the reaction MoO2I2(g) + H2O(g) → Mo(s) + 3/2 O2(g) + 2 HI(g) was studied in optB88-vdW//rev-vdW-DF2 (remark: this method missed its lab check, putting depositions too far uphill), where its electronic reaction energy ΔE_r equals 8.07 eV, its reaction Gibbs energy at 200 °C with all gaseous species at partial pressures of 1 bar equals 6.92 eV, its reaction Gibbs energy at 300 °C with all gaseous species at partial pressures of 1 bar equals 6.73 eV and its reaction Gibbs energy at 400 °C with all gaseous species at partial pressures of 1 bar equals 6.54 eV. the reaction Ru(CH2CHCH2)2(cod)(g) + 28 N2O(g) → Ru(s) + 14 CO2(g) + 11 H2(g) + 28 N2(g) (cod: 1,5-cyclooctadiene) was studied in rev-vdW-DF2 (remark: this method missed its lab check, putting depositions too far uphill), where its electronic reaction energy ΔE_r equals -62.49 eV, its reaction Gibbs energy at 200 °C with all gaseous species at partial pressures of 1 bar equals -81.96 eV, its reaction Gibbs energy at 300 °C with all gaseous species at partial pressures of 1 bar equals -85.34 eV and its reaction Gibbs energy at 400 °C with all gaseous species at partial pressures of 1 bar equals -88.80 eV.